Crystal, System, Theory, Remark, Result
gaseous FeH2⁻, "quartet, anion of: iron dihydride", ωB97X-D3(BJ), -, Fe–H interatomic distance (central atom to ligand) 1.680 Å; θ_H-Fe-H 180 degrees
gaseous FeH(CO)2⁺, "triplet, cation of: dicarbonylhydridoiron", ωB97X-D3(BJ), a ground state's spin is unsure; a structure keeps a stray imaginary mode, Fe–H interatomic distance 1.495 Å; Fe–C interatomic distance (central atom to ligand) 1.919 Å; θ_C-Fe-C 169 degrees; θ_min(C–Fe–H) 84 degrees; largest angle subtended at Fe by C and H 85 degrees